* MoHO2F adsorbed on Mo(110): rev-vdW-DF2 shortest molybdenum-molybdenum bond from adsorbate to surface 2.48 Å, minimum adsorbate–surface H–Mo distance 1.97 Å, minimum adsorbate–surface O–Mo distance 2.10 Å, Mo-F bond length of the adsorbed species 1.90 Å, Mo-H bond length of the adsorbed species 1.92 Å, longest Mo–O bond in the adsorbed species 2.24 Å